Computed values

According to ωB97M-V//ωB97X-D3(BJ), gaseous Ti(SiH3)4 (name: tetrakis(silyl)titanium) has a cation energy change on optimisation from the neutral molecule's geometry (cation isomerises) of -4.06 eV and an anion relaxation energy (E_relaxed − E_neutral geometry) of -0.37 eV.
At the ωB97M-V//ωB97X-D3(BJ) level, the gas-phase dissociation AlCl2(OiPr)⁺ → AlCl2 + OiPr⁺ (rearranged) (remark: not checked against measurements) shows an energy change on dissociation at 0 K of 0.70 eV.